First-principles data

MnCdO2 (R-3m), -1.2% biaxial strain in the (0001) plane by PBE -> total magnetic moment per atom 1.24 Bohr magnetons per atom
Cr2Cu2PAs (P4mm) by PBEsol -> lattice parameter a 3.476 angstrom, length of lattice vector c 6.364 angstrom, crystallographic density D_x 7.278 g/cm^3, average nearest-neighbour interatomic distance 2.379 angstrom, shortest Cu–neighbor distance in the first coordination shell 2.425 angstrom, longest Cu bond length in the first coordination shell 2.946 angstrom
cubic lead hafnium oxide (Pm-3m) by PBE+U -> bulk modulus B 162 GPa [experimental value: PbHfO3 (orthorhombic perovskite, Pbam): bulk modulus 142 GPa]
Au8In3Bi (P-6m2) by PBEsol (remark: doubtful) -> density of states N(E) averaged over approximately E_F ± 0.4 eV 0.344 states/eV per atom
pyrochlore cadmium pyroantimonate by PBEsol -> Poisson's ratio ν_H in the Hill approximation 0.284, polycrystalline longitudinal sound velocity 6.366 km/s, transverse sound velocity v_t of the polycrystalline aggregate 3.498 km/s, θ_D from elastic constants 500.1 K
Nb2C (niobium subcarbide) (Fd-3m) by SevenNet-0 (machine-learned potential) -> E_f -0.52 eV per atom [experimental value: Nb2C (cph metal sublattice): formation enthalpy -195 kJ/mol (298 K)]
Au2CdSiS4 (I-42m), at 4 GPa by r²SCAN -> conduction-band effective mass 0.13 mₑ
BiSbSTe2 (R3m), -2% biaxial strain in the (0001) plane by r2SCAN+D4 -> harmonic mean of the directional hole effective masses 1.134 mₑ, E(ε) − E(0) 6.608 meV/atom, average in-plane stress (tensile positive) -1.748 GPa
PdPt3Si4 (Pmc2_1), -0.5% uniaxial strain along [100] by PBEsol -> V/N 14.8 Å^3/atom
ZnKP (P6_3/mmc), +1% biaxial strain in the (0001) plane by PBE -> softest optical mode frequency at q = 0 (negative if unstable) 55.68 1/cm
Al4PSbAs2 (I-4), +2.4% biaxial strain in the (110) plane, other dimensions held by r²SCAN (remark: doubtful) -> conduction-band effective mass 0.22 mₑ
ScTaCl8 (P2) by PBEsol0 -> calculated direct gap E_g,dir 3.925 eV
SbBN2 (C2/m), +2.4% biaxial strain in the (100) plane by rVV10 -> E(ε) − E(0) 17.77 meV/atom, average in-plane stress (tensile positive) 8.133 GPa
MoS2 (molybdenum(IV) sulfide), sheet by LDA -> electron affinity (EA) 4.31 eV
SnSi4CGe4 (R3m), at 3 GPa by GFN1-xTB (tight binding) -> V/N 20.7 Å^3/atom
PbSc2S4 (Pnma), +3% uniaxial strain along [001], other dimensions held by PBE -> E(ε) − E(0) 6.853 meV/atom, σ (uniaxial, tension positive) 3.431 GPa